Calculated properties

Compound  Symmetry  Functional  Mean Mg Bader volume [Å3]  Mean Ti Bader volume [Å3]  Mean Ni Bader volume [Å3]  Mean Rh Bader volume [Å3]
RhNiTiMg  F-43m, No. 216  r²SCAN  5.0  9.9  17.5  23.6